DFT results

ωB97X-D3(BJ) gives the gas-phase formation of SnH$_{2}$ and AlH$_{2}$Cl from SnHCl and AlH$_{3}$ via ligand exchange a r_Sn–H (new bond in product 1) of 1.76 Å, a Sn-H Mayer BO (bond formed, product 1) of 0.97, a Hirshfeld charge of Sn in the first product of 0.28 e, an Al-Cl distance (new bond, second product) of 2.10 Å, a Mayer bond order of the new Al-Cl bond in the second product of 1.18 and an Al Hirshfeld charge (product 2) of 0.52 e.